First-principles data

At the B3LYP-D4/C-PCM with no outer waters level, the dication [Ga(C5H7O2)(H2O)4]²⁺ in water (octahedral, singlet, ligand bound by 2 carbonyl O; ligand, in any protonation state: acetylacetonate) shows a bond length from Ga to the ligand's carbonyl O of 1.924 Å, a d_min(Ga–OH2) of 2.014 Å and a max. gallium–water bond length r(Ga–Ow) of 2.042 Å.